Simulation summary

| compound | space group | system | functional | remark | result |
|---|---|---|---|---|---|
| ReO3-type WO₃ | - | uniaxial strain ε = +2% along [001] | GGA-PBE | - | lowest optical phonon at the zone centre (negative if imaginary) -390.9 cm⁻¹ |
| Pb₃SnRu₂O₉ | P4/mmm, #123 | biaxial ε∥ = +1%, (110) plane | GGA-PBEsol | doubtful: the average over energy may be far from the value at the Fermi level itself, and can even change the other way | density of states within about 0.4 eV of the Fermi level 0.387 states/eV per atom; spin polarisation near the Fermi level -16.15 % |